PBEsol gives hexagonal sodium bismuthide(0001) surface (P6₃/mmc) (film 4.8 angstroms in thickness) an electron affinity (EA) of 2.60 eV.
r2SCAN gives a 2D sheet of molybdenum sulfide selenide (MoSeS) (remark: doubtful) an electron affinity (EA) of 4.27 eV.
PW91 predicts that a thin film exposing the (101̄0) face of aluminum nitride (AlN) (~14 Å thick) has an electron affinity (EA) of 2.98 eV.
LDA gives tetragonal hafnia(1 0 0) surface (film 8.8 angstroms in thickness) an electron affinity (EA) of 2.14 eV. As measured, HfO2 (phase not stated) has an electron affinity of 2.7 eV.